DFT results

Calculations on NaAg3Li2Sb2 in P3m1 with r²SCAN+D3(BJ) (remark: doubtful: the cell and its end members may not have kept one structure) yield an energy of mixing from Na2LiSb and Ag2LiSb in the P63/mmc structure of -2.415 meV/atom.
With PET-OMat-S (machine-learned potential), we obtain for NaAgLiSb in P63mc (remark: doubtful: the cell and its end members may not have kept one structure) an energy of mixing from Na2LiSb and Ag2LiSb in the P63/mmc structure of -6.942 meV/atom.